Computed values

CaAl2P2(10-11) surface (#194) by r2SCAN -> specific surface energy 1.03 J/m^2